Calculated properties

anti-Ruddlesden-Popper Ba4Sb2O (space group I4/mmm) / DFT-PBE (remark: without LO-TO splitting) / highest zone-center phonon frequency 188 cm⁻¹
ordered In0.125Al0.875P0.625As0.375 (space group #8) / DFT-PBEsol / calculated band gap 1.35 eV
Sc2AlN3 (space group #164) / optB86b-vdW / elastic constant C33 478.1 GPa / elastic constant C44 145.5 GPa / Poisson's ratio (Hill average) 0.215 / longitudinal speed of sound in a polycrystal 10.04 km/s / transverse speed of sound in a polycrystal 6.043 km/s / elastic Debye temperature 912.8 K
AlTaO4 (space group Cmmm) / DFT-PBE / lowest optical phonon at the zone centre (negative if imaginary) 94.24 cm⁻¹
BN, isolated sheet / DFT (r2SCAN) / electron affinity 0.80 eV
CsRbW4N12 (space group F-43m), on the lattice of CsRbW4O12 / DFT-PBEsol / mean distance to the nearest neighbour 2.095 Å / mean distance from the N site to its 2 nearest neighbours 1.959 Å
TiVSi4 (space group Amm2) / MS2 (remark: doubtful: it includes the strain energy of another functional's geometry) / formation energy -0.29 eV per atom
In2GaAl3N6 (space group #156) / DFT-PBE / lowest optical phonon at the zone centre (negative if imaginary) 57.32 cm⁻¹